First-principles data

At the DFT-PBEsol level, a substitutional Bi impurity at the S site (Bi_S) in zinc-blende BeS (1 of 27 replaced) (remark: doubtful: the moment doesn't fit the electron count, so bands are partly filled on this k-mesh) shows a net spin moment of the cell of 0.778 μB and a largest spin moment on one atom of 0.134 μB.
At the r2SCAN+rVV10+SOC level, the (100) surface of ordered AlP0.4Sb0.6 [I-4m2] (slab thickness = 6.2 Å) (remark: doubtful: it includes the strain energy of another functional's geometry) shows a surface energy of 0.87 J/m2.